Within r²SCAN, interstitial gold in Ge is found to have a nearest-neighbour distance dNN of Au (neighbour: Ge), charge +1 of 2.51 Å.